NaCl-type MgSe; r²SCAN; effective mass of electrons: 0.30 m0
c-BN, -1% biaxial strain parallel to (111); GGA-PBEsol; effective mass of electrons: 0.38 m0
ordered Ge0.5Si0.5C (space group No. 115); AM05; effective mass of electrons: 0.30 m0
ZnO, (0001) plane strained biaxially by +2.25%, remaining dimensions unchanged; PW91; effective mass of electrons: 0.14 m0; vs experimental value: unstrained ZnO (P63mc): electron mass = 0.23 m_e (single crystal, bare mass, nearly isotropic, cyclotron resonance)
rock-salt NaCl (space group Fm-3m), at 4 GPa; PBE+D3(BJ); effective mass of electrons: 0.38 m0
ordered Si0.5Ge0.5 (space group No. 187); GGA-PBEsol (remark: doubtful: the gap is so narrow that the bands may be inverted); effective mass of electrons: 0.39 m0
half-Heusler TiNiSn (space group No. 216), pressure: 2.5 GPa; GGA-PBE; effective mass of electrons: 0.77 m0; vs experimental value: TiNiSn (half-Heusler, F-43m): electron mass = 1.9 m_e (polycrystal, 1.3e+19 carriers per cm³, 298 K, density-of-states, derived from Seebeck coefficient and carrier density, minor Ti6Sn5 and Sn phases, Seebeck and Hall)
2H-GaP; GGA-PBEsol; effective mass of electrons: 0.18 m0; vs experimental value: GaP (F-43m): electron mass = 0.25 m_e (n-type, cyclotron mass, B along [100], pulsed-field cyclotron resonance)
Ga3P2Sb (space group No. 119); WC; effective mass of electrons: 0.07 m0
rhombohedral BaTiO3, uniaxial [0001] strain of -3%; GGA-PBE (remark: doubtful: the result may have an error that comes from the set-up or the analysis); effective mass of electrons: 1.28 m0; vs experimental value: BaTiO3 (P4mm): electron mass = 6.5 m_e (n-type)
zinc-blende CdTe (space group F-43m); GGA-PBE; effective mass of electrons: 0.06 m0; vs experimental value: electron mass = 0.096 m_e (298 K, density-of-states)
GaBNP (space group No. 156), +3% biaxial strain parallel to (0001); revPBE; effective mass of electrons: 0.23 m0
beta-SiC, -2.4% strain along the [110] axis, no transverse cell relaxation; GGA-PBEsol; effective mass of electrons: 0.29 m0; vs experimental value: unstrained SiC (zincblende, F-43m): electron mass = 0.31 m_e
cubic Li3Sb, +0.8% biaxial strain parallel to (001); PBEsol+D3(BJ); effective mass of electrons: 0.36 m0
hexagonal Li3P; GGA-PBEsol; effective mass of electrons: 0.29 m0
TiSiC2 (space group P-4m2), -1% biaxial strain in the (110) plane; rSCAN; effective mass of electrons: 0.52 m0
half-Heusler TiRhSb (space group No. 216); GGA-PBEsol; effective mass of electrons: 0.62 m0
KSnP (space group No. 186); rev-vdW-DF2; effective mass of electrons: 0.13 m0
rock-salt RbI (space group No. 225), pressure: 4 GPa; GLLB-SC; effective mass of electrons: 0.49 m0; vs experimental value: RbI (Fm-3m) at ambient pressure: electron mass = 0.72 m_e (polaron mass, low temperature, cyclotron resonance)
Ga2AlP2N (space group No. 8); vdW-DF; effective mass of electrons: 0.11 m0
AlAs, -2.4% biaxial strain parallel to (110); PBE+D4 (remark: doubtful: the result may have an error that comes from the set-up or the analysis); effective mass of electrons: 0.33 m0; vs experimental value: unstrained AlAs (F-43m): electron mass = 0.71 m_e (low temperature)
NaN3 (space group No. 166), pressure: 5 GPa; GGA-PBEsol; effective mass of electrons: 1.36 m0
RbLiSe (space group No. 129); GGA-PBEsol; effective mass of electrons: 0.25 m0
ScInN2 (space group R3m), at 10 GPa; GGA-PBEsol; effective mass of electrons: 0.22 m0